Calculations on the gas-phase dissociation PO(OMe) → PO + OCH3 with CCSD(T)//ωB97X-D3(BJ) (remark: not checked against measurements) yield a 0 K bond dissociation energy of 4.32 eV.